[rev-vdW-DF2] cyclo[C(CHCH)CCHCHCHCH]* on Mo(321) (remark: this method missed its lab check): formation energy w.r.t. CH₄(g) + H₂(g) = 6.08 eV
[optB88-vdW//rev-vdW-DF2] CCHCHCC_ads on ruthenium (101̄5) (remark: the same calculation in rev-vdW-DF2 missed its lab check): formation energy w.r.t. CH₄(g) + H₂(g) = 4.43 eV